DFT results

- Cs3BAs2(110) slab [C2/c, no. 15], 20.2 Å thick layer: EV93 computed minimum direct band gap 0.820 eV
- SrRhSn [P4/nmm], (100) surface, 11.2 Å film: MS-PBEl DOS within ~0.2 eV of EF 0.573 states/eV per atom
- Ta5Te2 [I4/mmm, no. 139], two-dimensional (2D) nanosheet, 1-layer: HSE06+D3(BJ) (remark: doubtful: it includes the strain energy of another functional's geometry) formation energy -0.12 eV per atom
- HfPt3Se8 [C2/m], sheet, 1 layer: HSE06+D3 VBM depth below vacuum 5.79 eV
- ordered Mg0.5Hg0.5Se [P21/m, no. 11], substitutional Li impurity at the Hg site, Li doping level: 25%: r²SCAN+D4 computed maximum bandgap in the neighbourhood of the Fermi energy 0.783 eV, computed HOMO-LUMO gap 0.000 eV
- Ti5Mo3N4 [Pmm2], neutral Ti vacancy (site 2 of 5), 24-atom cell, from the pure elements: GAM (remark: doubtful: it includes the strain energy of another functional's geometry) defect formation enthalpy ΔHf 3.46 eV
- La2PtSe [R-3m, no. 166]: PBEsol DOS within ~0.4 eV of EF 0.709 states/eV per atom
- double perovskite Sr2AlTaO6 [Fm-3m], Ga substituting for Ta, 1 in 4: PBEsol (remark: doubtful: the moment doesn't fit the electron count, so bands are partly filled on this k-mesh) net magnetic moment of the simulation cell (spin only) 1.215 Bohr magnetons, maximum atom-resolved spin moment 0.100 Bohr magnetons
- La3Au8Al3 [P-1, no. 2], neutral La monovacancy (8-fold site), relative to the pure elements, supercell of 28 atoms: r2SCAN defect formation enthalpy ΔHf 3.42 eV
- Hf2Sn3S9Se [Cm, no. 8]: r²SCAN+D3(BJ) V/N 23.1 Å³/atom
- IrRh2Pt [P4/mmm, no. 123], substitutional Mn impurity at the Rh site, 1 of 16 replaced: r²SCAN+rVV10 (remark: doubtful) net magnetic moment of the simulation cell (spin only) 1.845 Bohr magnetons
- TiMo4(10-11) slab [R-3m, no. 166], 11.0 Å thick layer: r2SCAN avg. NN distance rNN 2.577 Å, distance between the top and bottom atomic planes of the slab 10.04 Å, shortest nearest-neighbor distance 2.479 Å
- scheelite-type CaMoO4 [I41/a], V substituting for Ca, 1 in 8: HSE06 computed HOMO-LUMO gap 2.414 eV, net magnetic moment of the simulation cell (spin only) 3 Bohr magnetons, maximum atom-resolved spin moment 2.375 Bohr magnetons
- PbB2Se4 [I422, no. 97]: HSE06 computed band-gap energy 2.49 eV
- ZrTiGeSi3 [C2], (100) surface, 4.3 Å film: PBEsol specific surface energy 1.63 J m-2
- CsAgCl3 [I4/mmm, no. 139], neutral Ag monovacancy (6-fold site), relative to the pure elements, supercell of 40 atoms: r²SCAN+SOC defect formation enthalpy ΔHf 1.85 eV
- HfTiSi(10-10) slab [P-62m, no. 189], 12.0 Å thick layer: rev-vdW-DF2 DOS within ~0.2 eV of EF 0.899 states/eV per atom
- InAlGa2P2Sb2 [P1]: r2SCAN V/N 25.6 Å³/atom
- InSbSe2 [R-3m], (11-20) surface, 14.6 Å film: PBEsol electron work function 4.17 eV
- InGa6AsSb6 [Cm], neutral Ga vacancy (site 2 of 6), 42-atom cell, from the pure elements: SCAN+rVV10 (remark: doubtful: it includes the strain energy of another functional's geometry) defect formation enthalpy ΔHf 2.45 eV
- Fr2ZnTe2 [C2/c, no. 15], neutral Zn monovacancy, 30-atom supercell: r2SCAN net magnetic moment of the simulation cell (spin only) 2 Bohr magnetons, maximum atom-resolved spin moment 0.264 Bohr magnetons
- Ba2Cu2S3O [Fmmm, no. 69]: SevenNet-0 (machine-learned potential) compression modulus 51 GPa
- AuInTe4 [P-1, no. 2]: HSE06 (remark: doubtful) V/N 30.9 Å³/atom
- NiBiSe, slab cut parallel to the (001) plane, ~9 Å thick, outermost Bi replaced by Sb: PBEsol electron work function 4.57 eV
- Fe3Si(0001) slab [P63/mmc, no. 194], 4.1 Å thick layer: rVV10 DOS within ~0.2 eV of EF 1.157 states/eV per atom, near-EF spin polarization -6.86 %, maximum atom-resolved spin moment 2.106 Bohr magnetons, spin-orbit-induced magnetic anisotropy energy (positive for an easy axis) 0.351 meV/atom, magnetocrystalline anisotropy energy per unit film area (positive for an easy axis) 2.069 mJ/m², orbital magnetic moment μL of the most magnetic species 0.054 Bohr magnetons
- Ti2MoCu(110) slab [Fm-3m, no. 225], 8.7 Å thick layer: HSE06 DOS within ~0.2 eV of EF 0.692 states/eV per atom
- ZnTiF6 [R-3, no. 148]: HISS computed band-gap energy 7.57 eV
- NaInSeTe [Cc, no. 9], substitutional Sb impurity at the Te site, 1 of 8 replaced: PBEsol mean dopant–neighbour distance over the 4 closest atoms 3.012 Å, change in average atomic volume -3.635 %
- RhNiP(10-10) slab [P-62m, no. 189], 15.3 Å thick layer: r²SCAN+rVV10 DOS within ~0.2 eV of EF 0.511 states/eV per atom
- TiGeO4(110) slab [C2/m, no. 12], 3.5 Å thick layer: MACE-MPA-0 (machine-learned potential) specific surface energy 0.43 J m-2
- Zr2Sn(001) slab [Pnma, no. 62], 18.2 Å thick layer: r2SCAN electron work function 3.24 eV
- ZrSnS3Se [Pmn21, no. 31]: r²SCAN+D3(BJ) orientationally averaged effective hole mass (harmonic average) 0.905 m₀